{"formula": "OH-terminated amorphous HfO₂ (6.7 OH nm⁻²)", "case": "reaction HfI4 → HfI4* (between the inhibitors) at a full inhibitor layer of (dimethylamino)trimethylsilane (bound by SiMe3(NMe2) + H* → SiC3H9* + C2H7N; 2.5 per nm²), less one molecule per cell,, A = 1.19 nm², P = 10 Pa", "xc": "transition-state theory on r²SCAN+rVV10", "remark": "not checked against measurements; a higher saddle may lie on the way; a lower path may exist; from a constrained structure, not a true saddle; one patch of a glass that a learned potential made; the top may be a constrained point on the way into the layer; with estimated vibrations", "log10 of the net rate per site in s⁻¹ at 150 °C, ignoring competing reactions": 0.9, "log10 of the net rate per site in s⁻¹ at 350 °C, ignoring competing reactions": 1.6}